DFT results

Crystal	Symmetry	System	Method	Result
La4Ba3O9	R3	point defect Lu(La) (site 4 of 4), 1 in 8	DSH	computed maximum gap around the Fermi energy 5.763 eV; computed electronic gap between occupied and empty levels 5.763 eV
L12 Pt3Ti	-	point defect Y(Ti), 1 in 8	r2SCAN+SOC	density of states within about 0.4 eV of the Fermi energy 0.444 states/eV per atom